tetragonal Al2RhMn in No. 123 was studied in r2SCAN, where its volumetric mass density equals 6.56 g cm⁻³, its cohesive energy Ec equals 4.67 eV/atom and its N(EF) equals 0.322 per eV per atom.
tetragonal W2NdO7 in No. 139 was studied in r2SCAN, where its volumetric mass density equals 8.38 g cm⁻³, its energy above the lowest-energy combination of other phases equals 113 meV atom⁻¹ and its N(EF) equals 0.10 per eV per atom.